half-Heusler ZrPdPb, temperature: 900, bands: hse06, carriers: holes, doping: 19 by AMSET without the carriers' screening of phonons (r²SCAN's bands fitted to HSE06's, with spin-orbit coupling) => fraction of hole scattering due to polar phonons in the pure crystal at 900 K 84 %, polar optical phonon scattering rate of holes in the pure crystal at 900 K 38.2 per ps, AMSET electrical conductivity at 900 K for a hole concentration of 10¹⁹ cm⁻³ 163 S/cm